DFT-r2SCAN run on AlYLa₂C (P4/mmm) finished: nearest-neighbour Y–C distance = 2.47 Å, nearest-neighbour La–C distance = 2.61 Å, nearest-neighbour La–Al distance = 3.59 Å
DFT-r2SCAN run on PtMgY (Pnma) finished: nearest-neighbour Mg–Pt distance = 2.76 Å, nearest-neighbour Y–Pt distance = 2.96 Å
DFT-r2SCAN run on Mg5Ni3 (C2/c) finished: nearest-neighbour Mg–Ni distance = 2.54 Å, shortest Mg–Mg distance = 2.66 Å
DFT-r2SCAN run on BiAg₂Mg₂ (P4/mbm) finished: shortest Ag–Ag distance = 2.86 Å, nearest-neighbour Mg–Ag distance = 2.87 Å, nearest-neighbour Ag–Bi distance = 3.17 Å
DFT-r2SCAN run on Bi₃NaO₄Br₂ (Amm2) finished: nearest-neighbour Bi–O distance = 2.22 Å, nearest-neighbour Na–O distance = 2.38 Å, nearest-neighbour Na–Br distance = 3.36 Å
DFT-r2SCAN run on CaHf4Ir5 (P4/mmm) finished: nearest-neighbour Hf–Ir distance = 2.70 Å, nearest-neighbour Ca–Ir distance = 3.16 Å
r2SCAN+rVV10 run on InHg₂KSe₄ (I222) finished: nearest-neighbour Hg–Se distance = 2.48 Å, nearest-neighbour In–Se distance = 2.60 Å, nearest-neighbour K–Se distance = 3.51 Å
DFT-r2SCAN run on Au₄Cu₄Ge (I4/mmm) finished: shortest Cu–Cu distance = 2.52 Å, shortest Au–Au distance = 2.72 Å, nearest-neighbour Au–Ge distance = 2.74 Å
DFT-r2SCAN run on YZrCu (Cmcm) finished: nearest-neighbour Zr–Cu distance = 2.72 Å, nearest-neighbour Y–Cu distance = 3.01 Å
r2SCAN+rVV10 run on Mg₂CuRb₃Br₉ (C2/m) finished: nearest-neighbour Cu–Br distance = 2.40 Å, nearest-neighbour Mg–Br distance = 2.61 Å, nearest-neighbour Rb–Br distance = 3.42 Å
DFT-r2SCAN run on VMnTlSe₃ (Cmcm) finished: nearest-neighbour Mn–Se distance = 2.44 Å, nearest-neighbour V–Se distance = 2.62 Å, nearest-neighbour Tl–Se distance = 3.30 Å
DFT-r2SCAN run on La₅Ca₂Si₂ (Cmce) finished: shortest Si–Si distance = 2.47 Å, nearest-neighbour La–Si distance = 3.14 Å, nearest-neighbour Ca–La distance = 3.95 Å
DFT-r2SCAN run on Pt₇MnGe₂ (I4/mmm) finished: nearest-neighbour Pt–Ge distance = 2.50 Å, nearest-neighbour Mn–Pt distance = 2.79 Å, shortest Pt–Pt distance = 2.79 Å
r2SCAN+rVV10 run on La₆SbAs₂Te₃ (C2/m) finished: nearest-neighbour La–As distance = 3.04 Å, nearest-neighbour La–Sb distance = 3.17 Å, nearest-neighbour La–Te distance = 3.22 Å
DFT-r2SCAN run on La2Co4InGe3 (P-4m2) finished: nearest-neighbour Co–Ge distance = 2.44 Å, nearest-neighbour Co–In distance = 2.59 Å, nearest-neighbour La–Ge distance = 3.20 Å
DFT-r2SCAN run on AgCuCaGe₂ (I4̄m2) finished: shortest Ge–Ge distance = 2.43 Å, nearest-neighbour Ag–Ge distance = 2.55 Å, nearest-neighbour Cu–Ge distance = 2.55 Å, nearest-neighbour Ca–Ge distance = 3.23 Å